Simulation summary

crystal, system, method, shortest bond length from Ti to F [Å], longest bond length from Ti to F [Å], bond length from Ti to oxo [Å], bond length from Ti to hydroxide [Å]
[TiOF3(OH)]²⁻(aq), "distorted square pyramid, spin multiplicity 1", B3LYP-D4/C-PCM with no outer waters, 1.919, 1.927, 1.684, 1.961